Computed values

- BaNiS2 (space group P4/nmm), (100) surface, 6.5 Å film: SevenNet-l3i5 (machine-learned potential) surface energy 0.46 J/m^2
- Ga2PAs (space group Pmn21), (100) surface, 5.9 Å film: HSE06@PBE computed smallest valence-to-conduction band gap at the same k-point 2.043 eV; vs measured: GaP0.5As0.5 (alloy, F-43m): smallest direct gap 2.04 eV (polycrystal, 1e+17 carriers per cm³, 300 K, electroreflectance)
- In5P3AsSb (space group R3m), (11-20)-oriented surface, slab thickness = 6.5 Å: GGA-PBE surface energy 0.48 J/m^2
- 4H-Ge (space group P63/mmc), (0001) surface, 6.7 Å film, hydrogen-capped: MS2 electron affinity χ 3.96 eV